Calculated properties

When Ge2STe (Pm) is calculated with r²SCAN+rVV10 (remark: doubtful), the refractive index at 589 nm is 4.480.